Crystal, Functional, Remark, Hopping diffusion barrier in the easiest direction [eV]
"Sn/α-Al2O3(0001) (single adatom, clean surface)", r2SCAN+rVV10, this method missed its lab check on barriers, 0.373